Computed values

Within DFT-LDA, CsHO (space group Cmc21, orthorhombic) (ε_biax = -1.5% in the (001) plane) is found to have a volume per atom of 16.1 Å3/atom.
HfMo2Si2C5 (space group P3m1, trigonal) was studied in r²SCAN, where its volume per atom equals 12.3 Å3/atom.
NiGe2 (space group I4/mcm) was studied in MACE-MPA-0 (machine-learned potential), where its volume per atom equals 15.0 Å3/atom.
Within HSE, Ti6Al2O (space group P-3m1) is found to have a volume per atom of 14.8 Å3/atom.
Within LAK, MgZnSSe (space group Pmm2, orthorhombic) (ε_biax = +1% in the (001) plane) is found to have a volume per atom of 23.5 Å3/atom.
Within SevenNet-l3i5 (machine-learned potential), Hf3TaC (space group Pm-3m, cubic) is found to have a volume per atom of 18.5 Å3/atom.
AlBP2 (space group P-4m2, tetragonal) was studied in PET-OMat-S (machine-learned potential), where its volume per atom equals 16.0 Å3/atom.
BaAuGaSn2 (space group I4mm, tetragonal) was studied in GGA-PBEsol, where its volume per atom equals 25.5 Å3/atom.